{"formula": "KLiTe", "sg": "P4/nmm", "xc": "LC-ωPBE", "theoretical band gap [eV]": 7.84}
{"formula": "YZrIn4", "sg": "F-43m", "xc": "HSE06 hybrid DFT", "theoretical band gap [eV]": 0.00}
{"formula": "Ag1 K1 Se4 Ta1 Tl1", "sg": "No. 23", "case": "at the lattice parameters of KTlInTaSe4", "xc": "DD-r2SCANH", "theoretical band gap [eV]": 2.55}
{"formula": "La1 O6 Sr2 Ta1", "sg": "No. 12", "xc": "DD-r2SCANH", "theoretical band gap [eV]": 6.18}
{"formula": "Ga2 Mg1 N4 Si1", "sg": "No. 121", "case": "external pressure of 6 GPa", "xc": "HSE06 hybrid DFT", "theoretical band gap [eV]": 4.44}
{"formula": "Lu1 Na1 Po2", "sg": "No. 166", "xc": "LDA+SOC", "remark": "doubtful: the gap is so narrow that the bands may be crossed or inverted", "theoretical band gap [eV]": 0.10}
{"formula": "La1 Sn1", "sg": "No. 63", "xc": "HSE06 hybrid DFT", "theoretical band gap [eV]": 0.00}
{"formula": "Cu1 Ir3 Y2", "sg": "No. 166", "xc": "DFT-LDA", "theoretical band gap [eV]": 0.00}